Formula  Case  Theory  ⁶⁹Ga nuclear quadrupole coupling eQV_zz/h [MHz]  Spin density integrated over the atom's Voronoi cell [electrons]
hexagonal GaN  indium substitutional on gallium adjacent to a calcium substitutional on gallium, charge +1, spin 1, about Cs symmetry, nucleus: Ga with 4 N at 1.91 to 1.99 Å, 1.99 Å from the atom with the most spin, mean of 2 alike  PBEsol on HSE06 geometries  16.0  0.000